| formula | symmetry | system | method | result |
|---|---|---|---|---|
| Pt2Si | I4/mmm | at 6 GPa | PBEsol | resistivity–mean free path product in the basal plane 17.23 10⁻¹⁶ Ω m²; ρλ figure of merit for c-axis transport 6.105 10⁻¹⁶ Ω m² |
| PtAu | R-3m, No. 166 | - | r2SCAN | resistivity–mean free path product in the basal plane 7.333 10⁻¹⁶ Ω m²; ρλ figure of merit for c-axis transport 10.84 10⁻¹⁶ Ω m² |
| ZrNbC | R3m, No. 160 | on the lattice of TiNbC | PBEsol | resistivity–mean free path product in the basal plane 9.707 10⁻¹⁶ Ω m²; ρλ figure of merit for c-axis transport 9.077 10⁻¹⁶ Ω m² |
| B2 CoAl | Pm-3m | +0.75% biaxial strain in the (111) plane | BLYP | resistivity–mean free path product in the basal plane 17.09 10⁻¹⁶ Ω m²; ρλ figure of merit for c-axis transport 17.27 10⁻¹⁶ Ω m²; E_strained − E_unstrained 1.422 meV per atom; mean in-plane stress (negative in compression) 2.610 GPa |